## Si$_{0.5}$Ge$_{0.5}$(100)-2×1:H (one per dimer atom) after H→Cl exchange at 6.5 per nm², recoil ejection of SiCl from the surface, single trajectory, recoil energy 7.543 eV, whole SiCl group kicked along the outward surface normal, 3 Si–Ge bonds to the surface, group's Si atom 2.03 Å below the topmost atom, 1.22 nm² cell, 0 K
r2SCAN molecular dynamics results
kinetic energy of the SiCl along the normal (at 129.03 fs): 0.98 eV
kinetic energy of the SiCl along the normal (at 159.54 fs): 0.76 eV
kinetic energy of the SiCl along the normal (at 194.42 fs): 0.63 eV